Calculated properties

At the PBEsol level, Ti6Mn3Al2Tl [Cmmm] shows a mean atomic volume of 15 A^3/atom.